First-principles data

When a C atom (bonded to 1 H at 1.11 Å and 3 Si at 1.94 to 1.98 Å; bonded to the added H; 3.8 Å into the 4H-SiC from the interface) at interstitial H (charge +1; 4.8 Å into the 4H-SiC from the interface) in a stack of nitrided SiO2 on 4H-SiC(11-20) is calculated with PBEsol ΔSCF on HSE06 geometries (remark: atoms' shifts narrowly missed their lab check; one small model of the interface), the C 1s chemical shift relative to the same atom in the absence of the defect is 1.53 eV, the C 1s chemical shift due to initial-state effects, relative to the same atom in the defect-free system is 1.55 eV and the final-state contribution to the C 1s core-level shift relative to the same atom without the defect is -0.02 eV.

We ran LAK ΔSCF on r2SCAN geometries on a C atom (bonded to 5 Ti at 2.01 to 2.13 Å; 2.1 Å from the defect's centre; 2.0 Å into the electrode from the electrode's outer plane) at a Ti vacancy (in the electrode's outer plane) in a stack of Ti₃AlC(001)/m-HfO₂(001)/Ti₃AlC(001) stack (remark: atoms' shifts narrowly missed their lab check; one small model of the interface; atoms move off their sites; the stack's own moments are left out) and found that its C 1s chemical shift relative to the same atom in the absence of the defect is -0.34 eV.